Simulation summary

Compound; Symmetry; Method; Formation energy [eV per atom]
Ga4Si; I-4, tetragonal; r2SCAN; 0.3
YCa2P; Pmmn, orthorhombic; r2SCAN; -0.9
Au3BO4; C2, monoclinic; r2SCAN; -0.8
FeIn2Se3S; P-1; r²SCAN+rVV10; -0.6
SrCoGe; I41md; r2SCAN; -0.2
Fe4Nb4TaP4; I4/m, tetragonal; r2SCAN; -0.7
Zn3Ag2O4; P1, triclinic; r2SCAN; -1.1
Mo3Sr4O10; I4/mmm, tetragonal; r2SCAN; -2.7